We ran rev-vdW-DF2 on the bond scission of adsorbed CHCCHCCHCHO that gives CHCCHCCHCO* and H* on ruthenium (0001) (remark: this method missed its lab check) and found that its transition-state energy relative to the adsorbed reactant is 0.07 eV and its apparent activation barrier, referenced to the gas-phase reactant is -6.34 eV. When the bond scission of adsorbed COOH that gives CO2* and H* on molybdenum (111) is calculated with rev-vdW-DF2 (remark: this method missed its lab check), the transition-state energy relative to the adsorbed reactant is 0.46 eV. We ran rev-vdW-DF2 on the dissociation of adsorbed SiCl into adsorbed Cl and Si on Ir(111) (remark: this method missed its lab check) and found that its transition-state energy relative to the adsorbed reactant is 0.93 eV. We ran optB88-vdW//rev-vdW-DF2 on the reaction Al(CH3CH(CH2)CH3)(acac)* → Al(CH3CH(CH2)CH3)* + acac* on Al/Ni-terminated NiAl(110) (acac: acetylacetonate) (remark: the same calculation in rev-vdW-DF2 missed its lab check; DFT didn't follow the whole path) and found that its transition-state energy relative to the adsorbed reactant is 1.06 eV. When the reaction HF* → F* + H* on Rh(111) is calculated with rev-vdW-DF2 (remark: this method missed its lab check), the transition-state energy relative to the adsorbed reactant is 0.57 eV and the apparent activation barrier, referenced to the gas-phase reactant is 0.38 eV. When the reaction Mo(HN(CH3)2)(N(CH3)2)2N* → Mo(N(CH3)2)2N* + HN(CH3)2* on Mo/N-terminated β-Mo2N(001) is calculated with RPBE//rev-vdW-DF2 (remark: only an estimate, as no saddle converged), the transition-state energy relative to the adsorbed reactant is 1.08 eV. We ran RPBE//rev-vdW-DF2 on the reaction C2H4* → 2 CH2* on Si-terminated C49-TiSi2(021) (axes a < c < b) and found that its transition-state energy relative to the adsorbed reactant is 0.96 eV and its apparent activation barrier, referenced to the gas-phase reactant is 0.45 eV. When the bond scission of adsorbed CH2N that gives CH2* and N* on copper (111) is calculated with RPBE//rev-vdW-DF2, the transition-state energy relative to the adsorbed reactant is 2.43 eV.